Simulation summary

When C6H23N3NiO7Se (P-1) is calculated with rVV10 (remark: without LO-TO splitting), the highest zone-center phonon frequency is 3361 cm-1.

We ran HSE06 hybrid DFT on Al2C2Cr3Hf (P3m1) (remark: without LO-TO splitting) and found that its highest zone-center phonon frequency is 710 cm-1.

We ran rVV10 on C46H26Br6N8O12 (P-1) (remark: without LO-TO splitting) and found that its highest zone-center phonon frequency is 3175 cm-1.

When Cd2PdPt3Y2 (P3m1) is calculated with PET-OMAD-S (machine-learned potential) (remark: without LO-TO splitting), the highest zone-center phonon frequency is 178 cm-1.

We ran DFT (PBEsol) on O8SnTi2Zn2 (C2/m) (remark: without LO-TO splitting) and found that its highest zone-center phonon frequency is 677 cm-1.

We ran DFT (PBEsol) on BBaPt3 (P4mm) (remark: without LO-TO splitting) and found that its highest zone-center phonon frequency is 492 cm-1.

When Co3Se2 (Cmcm) is calculated with PET-OMat-S (machine-learned potential) (remark: without LO-TO splitting), the highest zone-center phonon frequency is 275 cm-1.

We ran HSE06 hybrid DFT on AgIn5La (P4/mmm) (remark: without LO-TO splitting) and found that its highest zone-center phonon frequency is 152 cm-1.